Computed values

acetic acid-assisted hydrolysis of the Si-N bond of Si(OH)₃-N(SiH₃)₂ (a cluster model of silicon nitride) in aqueous solution, 3 added explicit waters, c(etchant) = 1 mol/L, along the associative path; PBE0-D3(BJ)/SMD//B3LYP-D4 (remark: this method missed its lab check); Gibbs free energy of the reactant complex relative to the separated reactants at 25 °C: 5.7 kJ/mol; Gibbs free energy of the first transition state (Si-O bond formation) relative to the separated reactants at 25 °C: 78.8 kJ/mol; relative Gibbs energy of the intermediate adduct (25 °C, separated reactants taken as zero): 53.0 kJ/mol; relative Gibbs energy of the post-reaction complex (25 °C, separated reactants as zero): -14.6 kJ/mol
amorphous In-Zn-O with In:Zn = 2:1, Zn atom (bonded to 4 O; 3.76 Å from the defect) at an O vacancy holding two H (charge +2; as one H on metal and a hydroxyl; the missing O was bonded to 4 In; nearest metals In at 2.1 Å, In at 2.3 Å, In at 2.3 Å, In at 2.7 Å and Zn at 3.7 Å); LAK on r2SCAN geometries (remark: such values missed their lab check; a learned potential made the glass); ⁶⁷Zn C_Q: 17.5 MHz
Nb (No. 229), free-standing (110) slab, 1.17 nm thick,, 5-atomic-layer slab, ordered H adsorption on the top side at a coverage of 6.4 × 10¹⁴ atoms/cm²; r2SCAN; vertical distance of hydrogen above the slab's uppermost atom: 1.05 angstrom; closest contact distance from adsorbed hydrogen to any niobium atom: 2.05 angstrom
In2O3 (Ia-3) with Se on 3.12% of the In sites (9.5×10²⁰ cm⁻³), periodic array of neutral dopants, site beside 6 O, at the undoped r2SCAN lattice, site symmetry 1, no spin-orbit coupling; HSE06 on r2SCAN geometries (remark: not checked against measurements; another form is close in energy, and other methods may prefer it); dopant-induced energy shift of the lowest-lying state split from the valence-band edge: -0.301 eV; spectral weight (SW) of the lowest of the levels split from the top of the valence band: 12 %; doping-induced shift of the second-lowest sublevel of the split valence band edge: -0.129 eV; weight of the second-lowest split VBM level in the spectral function: 20 %; ΔE on doping of the third-lowest level into which the VB edge splits: 0.057 eV; weight of the third-lowest level split from the VBM: 52 %
HF-modified α-quartz SiO₂(0001) (initially bare, siloxane-bridged, 3.5 HF/nm²), recoil ejection of SiF(OH) from the surface, individual trajectory after a 19.79 eV surface-normal kick toward the vacuum on SiF(OH) as a whole, linked to the slab by 2 Si–O bonds, its Si located 2.08 Å below the uppermost atom, 1.44 nm² cell at 0 K; r2SCAN molecular dynamics; emission angle θ with respect to the surface normal as the SiFO(OH) comes clear: 46 degrees; E_∥ of SiFO(OH) as it clears the surface: 0.35 eV; kinetic energy of the SiFO(OH) group about its centre of mass as it comes free: 1.66 eV; slab kinetic energy as SiFO(OH) clears the surface: 4.01 eV; displacement of the most displaced slab atom as the departing SiFO(OH) clears the surface: 1.70 angstrom
cleavage of Nb(CH₃)₃Cl₂* into Nb(CH₃)₃Cl* + Cl* on a NbSi₂(101̄2) slab terminated by Si and pre-covered by 6.5 CH₃ per nm², A = 1.53 nm²; r2SCAN+rVV10//rev-vdW-DF2 (remark: the same calculation in rev-vdW-DF2 missed its lab check on clean surfaces' barriers; the barrier may be far too high, as the path may not begin at the reactant's lowest pose; the surface itself rearranges; the layer rearranges into a higher form than its reference, and a lower one may exist; may include a further rebuilding of the surface; no saddle was found on the path); E_max(proposed path) − E(gas-phase reactant): 1.35 eV
aq. reaction producing HCl + Ge(GeH₃)₃(OGeH₃) from HOCl + Ge(GeH₃)₄, solutes in molecular (undissociated) form, 1 M in pure water, implicit solvation only; LC-ωPBE-D3(BJ)/SMD//B3LYP-D4 (remark: checked against only a few measurements); ΔG at 25 °C: -244.8 kJ/mol
gaseous Si(NH2)3, name: triamidosilicon; binary-encounter-Bethe (BEB) theory on Hartree-Fock orbitals with an ωB97M-V threshold (remark: this method missed its lab check); maximum of the total ionization cross section σ_ion(E) for electron collisions: 11.0 Å²
wurtzite GaN (P63mc), Al on Ga's site next to interstitial F, charge 0, spin 1/2, about Cs symmetry, nucleus: Ga with 4 N at 1.88 to 1.95 Å, 1.88 Å from the atom with the most spin; r2SCAN on HSE06 geometries (remark: this charge is never the stable one; the isotropic part lacks core polarization; in a test radical the isotropic part was over 25% off the all-electron value); isotropic hyperfine parameter a(⁶⁹Ga): -108 MHz; anisotropic part (A∥ − a_iso)/2 of the ⁶⁹Ga hyperfine interaction: 1.27 MHz
Co(EtCp)2 adsorbed on Si-terminated CoSi2(111) precovered with 5.4 Cl per nm², A = 1.49 nm²; optB88-vdW//rev-vdW-DF2 (remark: the same calculation in rev-vdW-DF2 missed its lab check on clean surfaces; includes a transfer of charge that depends on the cell, and is probably overstated); adsorption energy (negative values indicate binding): -3.17 eV; change in adsorption energy relative to the clean surface (positive = weaker binding): -1.22 eV
fluorine-passivated wurtzite ZnO(101̄0) with 11.9 fluorine atoms per nm², ligand transfer F* + Al(CH3)3 → CH3* + AlF(CH3)2, which hands CH3 to a top Zn atom (originally bonded to 4 F and 1 O), cell area 1.34 nm²; RPBE//r2SCAN+rVV10 (remark: r2SCAN+rVV10 missed its lab check on barriers; a higher saddle may lie on the way; a lower path may exist; a more strongly bound state lies off this path; the saddle may be that of another motion; the surface is metastable, as it has a lower form); largest cumulative energy rise from any state to a later one on the reaction and desorption pathway: 0.37 eV
GaInZnO₄ (No. 160), gadolinium incorporated on the gallium sublattice (Gd_Ga), ordered structure, neutral defects, concentration 1 × 10²⁰ cm⁻³, directionally averaged; PBEsol (partly with r2SCAN force constants) + T-matrix and Boltzmann transport (remark: the same calculation in r2SCAN missed its lab check; the real, disordered material conducts heat much less well); κ_L (300 K, defect mass perturbation only): 20.7 W m-1 K-1; LTC at 300 K with the defect modelled solely by changes in interatomic force constants: 20.6 W m-1 K-1